Computed values

Q: What does r2SCAN+rVV10 give for K2CuBr3 [Pnma, No. 62]?
A: The avg. Bader charge (K) is 0.84 e, the avg. Bader charge (Cu) is 0.49 e and the avg. Bader charge (Br) is -0.72 e.

Task: estimate the r2SCAN+U+rVV10 result for BaCoBr4 [I4_1/amd, No. 141].
Answer: avg. Bader charge (Ba) 1.58 e, avg. Bader charge (Co) 1.11 e and avg. Bader charge (Br) -0.67 e

Task: estimate the r2SCAN+rVV10 result for CsDyS2 [R-3m, No. 166].
Answer: avg. Bader charge (Cs) 0.79 e, avg. Bader charge (Dy) 1.97 e and avg. Bader charge (S) -1.38 e

Task: estimate the r2SCAN meta-GGA result for La3PdGe3 [Imm2, No. 44].
Answer: avg. Bader charge (La) 1.40 e, avg. Bader charge (Pd) -0.97 e and avg. Bader charge (Ge) -1.08 e

Task: estimate the r2SCAN meta-GGA result for V5Zn [Cmmm].
Answer: avg. Bader charge (V) 0.10 e and avg. Bader charge (Zn) -0.51 e

Q: What does r2SCAN meta-GGA give for ZrTi2Ni3PdAs4 [Pm, No. 6]?
A: The avg. Bader charge (Zr) is 1.64 e, the avg. Bader charge (Ti) is 1.45 e, the avg. Bader charge (Ni) is -0.17 e, the avg. Bader charge (Pd) is -0.53 e and the avg. Bader charge (As) is -0.88 e.

Task: estimate the r2SCAN meta-GGA result for Mg2ScSe3 [C2/m].
Answer: avg. Bader charge (Mg) 1.67 e, avg. Bader charge (Sc) 1.54 e and avg. Bader charge (Se) -1.63 e

Task: estimate the r2SCAN meta-GGA result for AuZn3 [P6_3/mmc, No. 194].
Answer: avg. Bader charge (Au) -1.13 e and avg. Bader charge (Zn) 0.38 e

Q: What does r2SCAN meta-GGA give for Ca13Al14 [C2/m, No. 12]?
A: The avg. Bader charge (Ca) is 1.28 e and the avg. Bader charge (Al) is -1.19 e.

Q: What does r2SCAN meta-GGA give for Ta2NbAl [P4/mmm]?
A: The avg. Bader charge (Ta) is -0.08 e, the avg. Bader charge (Nb) is 0.17 e and the avg. Bader charge (Al) is 0.00 e.

Q: What does r2SCAN meta-GGA give for Cr2Co3Ni3 [Pmmm, No. 47]?
A: The avg. Bader charge (Cr) is 0.80 e, the avg. Bader charge (Co) is -0.15 e and the avg. Bader charge (Ni) is -0.38 e.

Q: What does r2SCAN meta-GGA give for Ag2GaSnS4 [I-4]?
A: The avg. Bader charge (Ag) is 0.43 e, the avg. Bader charge (Ga) is 1.31 e, the avg. Bader charge (Sn) is 1.26 e and the avg. Bader charge (S) is -0.86 e.

Q: What does r2SCAN meta-GGA give for AgMgIrF6 [P-31c]?
A: The avg. Bader charge (Ag) is 0.85 e, the avg. Bader charge (Mg) is 1.79 e, the avg. Bader charge (Ir) is 1.70 e and the avg. Bader charge (F) is -0.72 e.

Q: What does r2SCAN+rVV10 give for Ba6RhSe2I3 [C2/m, No. 12]?
A: The avg. Bader charge (Ba) is 1.26 e, the avg. Bader charge (Rh) is -2.06 e, the avg. Bader charge (Se) is -1.47 e and the avg. Bader charge (I) is -0.85 e.

Q: What does r2SCAN meta-GGA give for ScGaAl [Pnma, No. 62]?
A: The avg. Bader charge (Sc) is 1.44 e, the avg. Bader charge (Ga) is -2.24 e and the avg. Bader charge (Al) is 0.80 e.

Q: What does r2SCAN meta-GGA give for ScZr3Mo8 [R3m, No. 160]?
A: The avg. Bader charge (Sc) is 1.53 e, the avg. Bader charge (Zr) is 1.40 e and the avg. Bader charge (Mo) is -0.72 e.

Q: What does r2SCAN meta-GGA give for MnNiRhPt [Pmmm]?
A: The avg. Bader charge (Mn) is 0.96 e, the avg. Bader charge (Ni) is 0.20 e, the avg. Bader charge (Rh) is -0.34 e and the avg. Bader charge (Pt) is -0.81 e.

Q: What does r2SCAN meta-GGA give for Zr3ZnC [Cmcm, No. 63]?
A: The avg. Bader charge (Zr) is 1.31 e, the avg. Bader charge (Zn) is -1.64 e and the avg. Bader charge (C) is -2.29 e.

Task: estimate the r2SCAN meta-GGA result for NiCuZn2 [Cmmm].
Answer: avg. Bader charge (Ni) -0.26 e, avg. Bader charge (Cu) -0.13 e and avg. Bader charge (Zn) 0.20 e

Task: estimate the r2SCAN meta-GGA result for Pd3Ag2Se2 [C2/m, No. 12].
Answer: avg. Bader charge (Pd) 0.04 e, avg. Bader charge (Ag) 0.24 e and avg. Bader charge (Se) -0.30 e

Task: estimate the r2SCAN meta-GGA result for LaAuGe [P-6m2, No. 187].
Answer: avg. Bader charge (La) 1.65 e, avg. Bader charge (Au) -1.11 e and avg. Bader charge (Ge) -0.54 e

Q: What does r2SCAN meta-GGA give for A-type La2O3?
A: The avg. Bader charge (La) is 2.09 e and the avg. Bader charge (O) is -1.39 e.

Task: estimate the r2SCAN meta-GGA result for Ca2PdAuAl4 [Amm2, No. 38].
Answer: avg. Bader charge (Ca) 1.37 e, avg. Bader charge (Pd) -3.01 e, avg. Bader charge (Au) -3.28 e and avg. Bader charge (Al) 0.89 e

Task: estimate the r2SCAN+rVV10 result for Na2ThTe3 [C2/m, No. 12].
Answer: avg. Bader charge (Na) 0.85 e, avg. Bader charge (Th) 2.07 e and avg. Bader charge (Te) -1.26 e